Within r²SCAN, AuHf$_2$Pd$_2$ in Cmcm is found to have a bulk modulus of 163 GPa.
rock-salt YN in Fm-3m was studied in r²SCAN, where its bulk modulus equals 170 GPa.